{"compound": "CuCoTi6 (100) surface", "space_group": "I4/mmm", "system": "8.4 Å film", "method": "PBEsol", "density of states within about 0.2 eV of the Fermi level [states/eV per atom]": 1.296}
{"compound": "NiCuSrF6", "space_group": "C2", "system": "neutral F_i, 27-atom cell", "method": "LDA+U", "net spin moment of the cell [μB]": 10, "largest spin moment on one atom [μB]": 1.917}
{"compound": "FeSc4Te (001) surface", "space_group": "C2/c", "system": "10.1 Å film", "method": "HSE06", "remark": "doubtful: it includes the strain energy of another functional's geometry", "surface energy [J/m²]": 1.3}
{"compound": "KH2CoPO5", "space_group": "Pmn21", "system": "As substituting for P, 1 in 4", "method": "r2SCAN+rVV10", "substitution energy [eV]": 4.0}
{"compound": "NbSe2 (niobium diselenide)", "space_group": "Cm", "system": "Sb_Se (site 2 of 2), 1 in 24", "method": "r2SCAN", "remark": "doubtful: the cells may differ in a second way, such as a distortion that only some of them made, so their differences needn't come from the stated change", "density of states within about 0.4 eV of the Fermi level [states/eV per atom]": 0.629}
{"compound": "Nb2ZrHfN4", "space_group": "P3m1", "system": "neutral Va_Hf, 32-atom cell", "method": "r2SCAN+SOC", "density of states within about 0.4 eV of the Fermi level [states/eV per atom]": 0.303}
{"compound": "PtSrSb (11-20) surface", "space_group": "P-6m2", "system": "4.5 Å film", "method": "r2SCAN", "work function [eV]": 3.8}
{"compound": "Ni2PdCo (110) surface", "space_group": "P4/mmm", "system": "9.1 Å film", "method": "PBEsol", "density of states within about 0.2 eV of the Fermi level [states/eV per atom]": 1.262, "spin polarisation near the Fermi level [%]": -70.83, "largest spin moment on one atom [μB]": 1.943}
{"compound": "CrCaF5", "space_group": "C2/c", "method": "r2SCAN", "energy of formation [eV per atom]": -3.6}
{"compound": "Mg3Y3AuCu2", "space_group": "P-62m", "method": "PBEsol", "bulk modulus [GPa]": 68}
{"compound": "AlGa2LaMg", "space_group": "I-4m2", "system": "neutral Mg_Ga, 25-atom cell, from the pure elements", "method": "r2SCAN", "defect formation energy [eV]": 1.1}
{"compound": "MnTeMoO6", "system": "S substituting for O (3-fold site) in a sheet, 1 in 24", "method": "optPBE-vdW", "remark": "not the ground state; doubtful", "ionization potential [eV]": 5.8}
{"compound": "YCoAl2", "space_group": "Cmcm", "system": "(001) surface, 10.5 Å film", "method": "HSE06", "density of states within about 0.2 eV of the Fermi level [states/eV per atom]": 0.463}
{"compound": "Pt2Zr2Sr", "space_group": "I4/mmm", "system": "neutral Sr_i, 25-atom cell, from the pure elements", "method": "r2SCAN+D3(BJ)+SOC", "remark": "doubtful: it includes the strain energy of another functional's geometry", "defect formation energy [eV]": 3.3}
{"compound": "Li2NaAsO4", "space_group": "Pmn2_1", "system": "P_O (site 2 of 3), 1 in 16", "method": "r2SCAN", "substitution energy [eV]": 5.6}
{"compound": "Pd3NaGe2", "space_group": "Imma", "method": "r2SCAN", "density of states within about 0.4 eV of the Fermi level [states/eV per atom]": 0.240}
{"compound": "Ga4Pd8Y", "space_group": "C2/m", "system": "Sn_Ga, 1 in 8", "method": "r2SCAN", "density of states within about 0.4 eV of the Fermi level [states/eV per atom]": 0.396}
{"compound": "GaIn4Te4Se (100) surface", "space_group": "Imm2", "system": "8.5 Å film", "method": "PBEsol", "mean distance to the nearest neighbour [Å]": 2.845, "distance between the film's outermost nuclei [Å]": 7.384, "shortest distance between two atoms [Å]": 2.589}
{"compound": "A15 PtNb3", "space_group": "Pm-3n", "system": "Al_Nb, 1 in 24", "method": "r2SCAN", "substitution energy [eV]": -0.5}
{"compound": "GaFe2Ru", "space_group": "F-43m", "method": "MGGAC", "density of states within about 0.4 eV of the Fermi level [states/eV per atom]": 0.725, "spin polarisation near the Fermi level [%]": -54.48, "largest spin moment on one atom [μB]": 2.917}
{"compound": "CrTl2AgCl6", "space_group": "C2/m", "method": "mBEEF", "net moment [μB per atom]": 0.3}
{"compound": "HfTiSn", "space_group": "P-62m", "method": "MACE-MPA-0 (machine-learned potential)", "shear modulus (Hill average) [GPa]": 46.80, "Young's modulus (Hill average) [GPa]": 124.6, "elastic constant C11 [GPa]": 185.4, "elastic constant C12 [GPa]": 99.39, "elastic constant C13 [GPa]": 106.4, "elastic constant C33 [GPa]": 129.4}
{"compound": "AlCuIrMg", "space_group": "F-43m", "system": "Ni_Ir, 1 in 8", "method": "SevenNet-l3i5 (machine-learned potential)", "substitution energy [eV]": 0.5}
{"compound": "FeVTa2 (110) surface", "space_group": "Fm-3m", "system": "4.3 Å film", "method": "r2SCAN", "density of states within about 0.2 eV of the Fermi level [states/eV per atom]": 1.015}